First-principles data

Ti substituting for Mo at the (103)[010] symmetric tilt grain boundary in C11b MoSi2, substituting on the most open Mo site, one solute atom per 0.99 nm² | DFT (r2SCAN) (remark: not checked against measurements) | energy change on moving the solute from a substitutional site in bulk MoSi₂ to the segregation site: -0.54 eV
Ni substituting for Si at the tetragonal MoSi₂(110)/Ti-terminated TiN(111) coincidence interface, one solute atom per 0.71 nm², with TiN strained 0.9% and 0.6% to fit a 4:9 surface-cell match at 0.1° rotation | DFT (r2SCAN) (remark: not checked against measurements; an idealized interface, with no sites tried inside the TiN) | ΔE_seg for the lowest-energy segregation site, bulk MoSi₂ substitutional reference (negative = attractive): -0.74 eV
P substituting for Si at the coincidence interface of tetragonal MoSi₂(110) with Ti(0001), substitution at the most open Si site, coverage one solute per 0.71 nm², 4:9 surface-cell coincidence, twist 0.1°, Ti strained 2.8%/2.5% | DFT (r2SCAN) (remark: not checked against measurements; an idealized interface, with no sites tried inside the Ti; a lower structure may exist; a lower, rearranged form isn't counted) | energy change on moving the solute from a substitutional site in bulk MoSi₂ to the segregation site: -0.51 eV
Al substituting for Si at the coincidence interface of tetragonal MoSi2(110) with Ru(0001), substituting on the most compressed Si site, one solute atom per 1.24 nm², matched at 7:19 surface cells, rotated by 4.2°, Ru strained by 1.6% and 1.3% | DFT (r2SCAN) (remark: not checked against measurements; an idealized interface, with no sites tried inside the Ru) | energy change on moving the solute from a substitutional site in bulk MoSi₂ to the segregation site: 0.03 eV
Cl in place of Si at the coincidence heterointerface of tetragonal MoSi₂(110) and N-terminated 2H (wurtzite) AlN(0001̄), one solute atom per 0.71 nm², with AlN strained -2.8% and -3.1% to fit a 4:9 surface-cell match at 0.1° rotation | DFT (r2SCAN) (remark: not checked against measurements; an idealized interface, with no sites tried inside the AlN) | ΔE_seg for the lowest-energy segregation site, bulk MoSi₂ substitutional reference (negative = attractive): -2.91 eV